Computed values

formula & symmetry & case & method & result \\
\hline
CoPo2 (0001) surface & P-3m1, No. 164 & spin polarisation off & r2SCAN+rVV10 & electron work function 4.6 eV \\
Mg2TaO4 & Pnnm, No. 58 & - & r2SCAN & net magnetization 0.0 Bohr magnetons per atom \\